We ran r2SCAN+D3(BJ) on the tantalum niobium molybdenum sulfide TaNb2MoS8 (space group P-6m2) and found that its atomic volume is 19.1 Å³ per atom.

When Ni5GaP (space group P4/mmm) is calculated with r²SCAN, the bulk modulus K is 207 GPa.

When Mg6GeO8 (space group Fm-3m) (ε_biax = -1.6% in the (001) plane) is calculated with LDA, the computed direct band gap is 4.428 eV.

When the Y-Pt-Au compound Y3Pt2Au3 (space group P-62m) is calculated with SevenNet-0 (machine-learned potential), the ΔE_f is -1.04 eV atom⁻¹.

We ran HSE on calcite-type FeBO3 and found that its computed E_g is 3.55 eV.

When the Ir-Ni compound IrNi8 (space group I4/mmm) is calculated with HSEsol, the computed E_g is 0.00 eV.

When the Co-Pd-Pt compound Co4Pd4Pt5 (space group I4/m) is calculated with GGA-PBEsol, the magnetic moment is 0.83 μB/atom.

We ran HISS on the titanium zirconium molybdenum selenide Ti2ZrMoSe8 (space group C2/m) and found that its magnetic moment is 0.18 μB/atom.

When the calcium palladium oxide CaPdO3 (space group P6_3/mmc) is calculated with SevenNet-0 (machine-learned potential), the atomic volume is 12.8 Å³ per atom.

We ran GGA-PBEsol on the Ta-Zr-In-Al compound TaZrInAl (space group P4mm) and found that its atomic volume is 18.7 Å³ per atom.

We ran rev-vdW-DF2 on alpha-KrF2 and found that its atomic volume is 18.5 Å³ per atom.

We ran HSE on Al5PtCo2 (space group I4/mmm) and found that its computed E_g is 0.00 eV.

When Al3B3Sb4As2 (space group P3m1) is calculated with r²SCAN, the atomic volume is 21.8 Å³ per atom.

When GeC (space group P-4m2) (on the lattice of SiC) is calculated with r²SCAN, the ⟨d_NN⟩ is 1.798 Å and the average nearest-neighbor distance at the 2-coordinate Ge site is 1.876 Å.

We ran GGA-PBEsol on PdCuAu6 (space group I4/mmm) and found that its theoretical density is 17.53 g/cm³, its ⟨d_NN⟩ is 2.772 Å, its lattice parameter a is 4.013 Å, its c is 15.90 Å and its average nearest-neighbor distance at the 12-coordinate Cu site is 2.779 Å.

We ran r²SCAN on CuC2N3 (space group Pnma) (remark: doubtful) and found that its average electron effective mass is 0.62 m₀.

We ran r2SCAN+rVV10 on Mn2IrRh2PtAl2 (space group I-4) and found that its magnetic moment is 1.14 μB/atom.

When the titanium cobalt nickel silicide Ti2CoNiSi2 (space group R3m) (ε_biax = +1% in the (0001) plane) is calculated with r²SCAN, the strain perpendicular to the (0001) plane is -1.123 %.

When In2Ga4TeS3Se2 (space group Cm) (under +3% shear between [010] and [001]) is calculated with rev-vdW-DF2, the energy difference ΔE with respect to the unstrained lattice is 0.660 meV per atom and the τ is 0.276 GPa.

We ran DD-r2SCANH on BaTl2Se2O8 (space group R-3m) (under +3.6% shear between [0001] and [11-20]) and found that its computed E_g is 6.85 eV.

We ran CAM-B3LYP on the manganese beryllium selenide MnBeSe2 (space group I-42d) (remark: not the ground state) and found that its maximum atom-resolved spin moment is 4.494 Bohr magnetons.

We ran HSE on the vanadium silver oxide V2AgO6 (space group P-1) and found that its maximum atom-resolved spin moment is 0.533 Bohr magnetons.

We ran BEEF-vdW on the tungsten manganese indium boride WMn2InB4 (space group Pmmm) and found that its N(E) within ~0.2 eV of E_F is 0.445 states/eV per atom, its spin polarisation of the electronic states near the Fermi level is -25.91 % and its maximum atom-resolved spin moment is 1.619 Bohr magnetons.

We ran r2SCAN+SOC on the potassium barium molybdenum sulfide KBaMo6S6 (space group P-6) and found that its atomic volume is 20.9 Å³ per atom.